First-principles data

Compound & Symmetry & Case & Functional & Remark & Result \\
\hline
NbNiSi (niobium nickel silicide) & Pnma, no. 62 & - & SG4 & - & N(E) within ~0.4 eV of E$_F$ 0.619 states/eV per atom \\
ScNbFeGe2 & C2/m & - & v2-sregTM & doubtful: the average over energy may be far from the value at the Fermi level itself, and can even change the other way & N(E) within ~0.4 eV of E$_F$ 0.712 states/eV per atom \\
Fe5CoAl6 & Cmmm & - & r²SCAN+rVV10 & - & N(E) within ~0.4 eV of E$_F$ 0.548 states/eV per atom; spin polarisation in the vicinity of the Fermi level -25.63 %; highest spin magnetic moment among all atomic sites 2.301 μB \\
intermetallic Pt$_3$Ag$_5$ & R-3m, no. 166 & Cd$_{Ag}$ defect (site 1 of 3), 1 in every 20 substituted & r²SCAN+D3(BJ) & - & N(E) within ~0.4 eV of E$_F$ 0.369 states/eV per atom \\
Co$_3$Si$_3$Ge & Cm, no. 8 & - & SG4 & - & N(E) within ~0.4 eV of E$_F$ 0.757 states/eV per atom \\
BaFeP (barium iron phosphide) & P4/nmm, no. 129 & - & DFT-LDA & - & N(E) within ~0.4 eV of E$_F$ 0.787 states/eV per atom \\
intermetallic LaFeIn$_5$ & P4/mmm, no. 123 & Mg$_{In}$ defect (12-fold site), 1 in every 20 substituted & r²SCAN & not the ground state & N(E) within ~0.4 eV of E$_F$ 0.524 states/eV per atom; spin polarisation in the vicinity of the Fermi level -20.95 %; cell spin magnetic moment 8.539 μB; highest spin magnetic moment among all atomic sites 2.547 μB \\
intermetallic Ti$_4$Nb$_4$Zn & I4/mmm, no. 139 & - & vdW-DF3-opt2 & - & N(E) within ~0.4 eV of E$_F$ 1.288 states/eV per atom \\
TaNb2WS8 & P-6m2 & - & HSE06+D3(BJ) & - & N(E) within ~0.4 eV of E$_F$ 0.443 states/eV per atom \\
intermetallic Cu$_4$Al & P2$_1$3, no. 198 & Cd$_{Al}$ defect, 1 in every 8 substituted & r²SCAN+SOC & - & N(E) within ~0.4 eV of E$_F$ 0.294 states/eV per atom \\
intermetallic ZrCo$_4$Au & F-43m, no. 216 & Pt$_{Co}$ defect, 1 in every 16 substituted & HLE17 & - & N(E) within ~0.4 eV of E$_F$ 0.880 states/eV per atom; spin polarisation in the vicinity of the Fermi level -61.46 %; cell spin magnetic moment 18.8 μB; highest spin magnetic moment among all atomic sites 1.574 μB \\
MnP-type PtSi & - & Re$_{Pt}$ defect, 1 in every 16 substituted & r²SCAN+SOC & - & N(E) within ~0.4 eV of E$_F$ 0.236 states/eV per atom \\
Sc$_2$Rh$_5$P$_2$ (scandium rhodium phosphide) & P4/mmm, no. 123 & - & LAK & - & N(E) within ~0.4 eV of E$_F$ 0.481 states/eV per atom \\
Hf6InAl & P4/mmm & - & HSE & - & N(E) within ~0.4 eV of E$_F$ 0.676 states/eV per atom \\
alpha-MoB$_2$ & - & K$_{Mo}$ defect, 1 in every 8 substituted & PBEsol+SOC & - & N(E) within ~0.4 eV of E$_F$ 0.432 states/eV per atom \\
h-TiAl$_2$ & - & Cu$_{Al}$ defect (site 3 of 3), 1 in every 24 substituted & r²SCAN & - & N(E) within ~0.4 eV of E$_F$ 0.473 states/eV per atom \\